DFT results

[spin-polarised G0W0 from HSE06 (with PBEsol+U's spin-orbit coupling added)] VTiMgO4 [#74], start: HSE06: G0W0(HSE06) quasiparticle gap including SOC = 2.28 eV, conduction band edge spin splitting (HSE06+G0W0 with SOC) = 0.04 eV, energy of the lowest unoccupied d state above the CBM (G0W0 on HSE06, with SOC) = 0.00 eV
[spin-polarised G0W0 from HSE06 (with r2SCAN+U's spin-orbit coupling added)] MnZn3S4 [#156], start: HSE06: G0W0(HSE06) quasiparticle gap including SOC = 3.93 eV, conduction band edge spin splitting (HSE06+G0W0 with SOC) = 0.00 eV, energy of the lowest unoccupied d state above the CBM (G0W0 on HSE06, with SOC) = 0.59 eV
[spin-polarised G0W0 from HSE06 (with r2SCAN+U's spin-orbit coupling added)] MnSb2F12 [#2], start: HSE06: G0W0(HSE06) quasiparticle gap including SOC = 7.07 eV, conduction band edge spin splitting (HSE06+G0W0 with SOC) = 0.21 eV, energy of the lowest unoccupied d state above the CBM (G0W0 on HSE06, with SOC) = 3.87 eV
[spin-polarised G0W0 from HSE06 (with PBEsol+U's spin-orbit coupling added)] VTi2O4 [#15], start: HSE06: G0W0(HSE06) quasiparticle gap including SOC = 2.17 eV, conduction band edge spin splitting (HSE06+G0W0 with SOC) = 0.00 eV, energy of the lowest unoccupied d state above the CBM (G0W0 on HSE06, with SOC) = 0.00 eV
[spin-polarised G0W0 from HSE06 (with r2SCAN+U's spin-orbit coupling added)] Mg3FeO4 [C2/m], start: HSE06: G0W0(HSE06) quasiparticle gap including SOC = 3.81 eV, conduction band edge spin splitting (HSE06+G0W0 with SOC) = 0.00 eV, energy of the lowest unoccupied d state above the CBM (G0W0 on HSE06, with SOC) = 0.23 eV